r2SCAN+rVV10 run on Ca3Cu2 (Cmc21) finished: interband contribution to ε_2 at 3 eV = 3.1, interband contribution to ε_2 at 5 eV = 2.6
DFT-r2SCAN run on AgAuInLa (F-43m) finished: interband contribution to ε_2 at 3 eV = 8.8, interband contribution to ε_2 at 5 eV = 6.9